{"formula": "amorphous SiO2 with 4.1 OH per nm²", "case": "RuO4 adsorbed on a full inhibitor layer of CF3COOH (bound by CF3COOH + OH* → C2O2F3* + H2O; 3.4 per nm²), less one molecule per cell,, 1.45 nm² cell, gas at 10 Pa", "xc": "transition-state theory on optB88-vdW//r2SCAN+rVV10", "remark": "not checked against measurements; one patch of a glass that a learned potential made; the slab has a lower form; with estimated vibrations", "log10 θ_eq of the intact molecule at 250 °C, neglecting reactions": -7.2}